Within G0W0@HSE06, SnCaCs2H6 (P4mm, tetragonal) (start: HSE06) is found to have a minimum direct energy gap E_g from HSE06-based G₀W₀ of 1.36 eV and a smallest vertical gap relative to the band gap E_g, both from HSE06-based G₀W₀ of 0.00 eV.

Within phonons alone in PBEsol, at 300 K, Zr3B2N2 (R-3m, rhombohedral) is found to have a 300 K mean free path of conduction electrons of 13.8 nm.

NaNO (C2/m, monoclinic) was studied in vdW-DF-cx, where its magnetic moment equals 0.00 μ_B/atom.

Zr4Nb5WAl2 (Amm2) was studied in isotropic Eliashberg theory in r2SCAN, where its superconducting critical temperature T_c (isotropic Migdal–Eliashberg, r2SCAN) equals 18.8 K.